[MACE-MPA-0 (machine-learned potential)] Cu2Al(001) surface (Cmcm, no. 63), slab thickness = 4.2 Å: specific surface energy = 1.06 J m⁻²
[HSE12s] Ta10Nb (C2/m), (001) surface, 7.1 Å film (remark: doubtful: it includes the strain energy of another functional's geometry): specific surface energy = 2.91 J m⁻²
[Stillinger-Weber (force field)] Cd2HgS2Te (I-4m2), (100) surface, 10.8 Å film: specific surface energy = 0.68 J m⁻²
[PET-MAD-S 1.6 (machine-learned potential)] Mg3Hf2(11-20) surface (R-3m, no. 166), slab thickness = 6.3 Å: specific surface energy = 1.37 J m⁻²
[hybrid DFT (HSE06)] Co2Pt3Cu(110) surface (P4/mmm, no. 123), slab thickness = 7.6 Å (remark: doubtful: it includes the strain energy of another functional's geometry): specific surface energy = 1.81 J m⁻²
[DFT (r2SCAN)] zinc-blende AlAs (F-43m), (110) surface, 10.0 Å film: specific surface energy = 0.87 J m⁻²
[WC] InAlPAs (Pmn21), (100) surface, 10.2 Å film (remark: doubtful: it includes the strain energy of another functional's geometry): specific surface energy = 0.74 J m⁻²
[r²SCAN+rVV10] PbB2Se4 (I422), (100) surface, 7.4 Å film: specific surface energy = 0.36 J m⁻²
[hybrid DFT (HSE06)] PtNiGe2(010) surface (P2_1/m, no. 11), slab thickness = 5.4 Å (remark: doubtful: it includes the strain energy of another functional's geometry): specific surface energy = 1.43 J m⁻²
[DFT (r2SCAN)] Ba2Mg2ScBi4(001) surface (C2/m, no. 12), slab thickness = 14.4 Å: specific surface energy = 0.45 J m⁻²
[hybrid DFT (HSE06)] YB2C2(101) surface (I4/mcm, no. 140), slab thickness = 12.7 Å (remark: doubtful: it includes the strain energy of another functional's geometry): specific surface energy = 1.77 J m⁻²
[DFT (PBEsol)] MgLaPdAg (R3m), (11-20) surface, 7.0 Å film: specific surface energy = 1.00 J m⁻²